Simulation summary

r²SCAN gives SrPdIn [C2/m, #12] an average distance from the Pd site to its 4 nearest neighbors of 2.775 Å.